[r²SCAN+rVV10] Si(OEt)4 adsorbed on Si(100)-(2×1), with one F on each dimer atom, coverage 0.85 per nm², reacted: split into SiC6H15O3F (with F from the surface, unbound) and C2H5O (on Si), 1 Si-O bond opened (remark: not checked against measurements; other products may be lower): reactive adsorption energy from the gas (negative if exothermic) = -1.10 eV
[RPBE-D3//r²SCAN+rVV10] acetone adsorbed on amorphous SiO2 with 4.1 OH per nm², coverage 0.69 per nm², reacted: its O on 1 Si, 1 of its C on 1 O, inserted into a surface bond, and in the surface 1 Si-O bond opened (remark: the same calculation in r2SCAN+rVV10 missed its lab check; one small patch, and a learned potential made the glass; the surface is metastable, as it has a lower form; other products may be lower): reactive adsorption energy from the gas (negative if exothermic) = -0.91 eV